{"formula": "rhombohedral H6 Ir1 Y1", "sg": "R-3m", "xc": "revTPSS", "atomic volume [Å3/atom]": 8.2}
{"formula": "Sr2H3Br", "sg": "P-3m1", "xc": "PET-OMat-S (machine-learned potential)", "atomic volume [Å3/atom]": 18.4}